Calculated properties

hybrid DFT (HSE06) gives D019 Fe3Ga in P63/mmc (+1.6% uniaxial strain along [0001], other dimensions held) (remark: doubtful) a lowest optical-branch frequency at the BZ center (negative for an imaginary mode) of 80.81 cm-1.
MACE-MPA-0 (machine-learned potential) gives NiPdBaSi in R3m a cell volume per atom of 21.9 Å³ per atom.
DFT (PBEsol) gives NbYO$_{4}$ in Cmc2$_{1}$ a low-frequency dielectric constant of 36.4.
DFT (r2SCAN) predicts that CaScPt2Zn in I-4m2 has a calculated density of 8.918 g cm⁻³, an avg. NN distance r$_{NN}$ of 2.752 Å, a lattice parameter along the a axis of 4.094 Å, a unit-cell edge length c of 12.01 Å and an average distance from the Ca site to its 16 nearest neighbors of 3.408 Å.
DFT-LDA predicts that K$_{6}$O$_{2}$S in P$\bar{3}$1m (at a pressure of 6 GPa) has a lowest optical-branch frequency at the BZ center (negative for an imaginary mode) of -127.0 cm-1.
DFT (PBEsol) predicts that BaCuSnSb in Cmcm has a bulk modulus B of 54 GPa.
DFT (PBEsol) predicts that RhPt5 in C2/m (+1.2% uniaxial strain along [100]) has a lowest optical-branch frequency at the BZ center (negative for an imaginary mode) of 86.10 cm-1.
PET-MAD-S 1.6 (machine-learned potential) gives GaY$_{2}$Ge in Amm2 a lowest optical-branch frequency at the BZ center (negative for an imaginary mode) of 91.92 cm-1.
hybrid DFT (HSE06) gives SrMg2PtPb in I4mm a DOS near E$_{F}$ (about ±0.2 eV) of 0.521 states/eV per atom, a Hill shear modulus of 13.46 GPa, a VRH-averaged elastic modulus E of 37.07 GPa, an elastic stiffness coefficient c$_{11}$ of 60.12 GPa, an elastic stiffness coefficient c$_{12}$ of 37.36 GPa and an elastic stiffness coefficient c$_{13}$ of 49.21 GPa.
hybrid DFT (HSE06) gives CuAlWNb in Pmm2 (using the NbWIrCu cell parameters) a computed electronic band gap of 0.00 eV.
hybrid DFT (HSE06) predicts that Ta2NbVN4 in P4mm (remark: not the ground state; doubtful) has a DOS near E$_{F}$ (about ±0.2 eV) of 0.446 states/eV per atom.
HISS gives WNbCN in Amm2 a DOS near E$_{F}$ (about ±0.2 eV) of 0.061 states/eV per atom.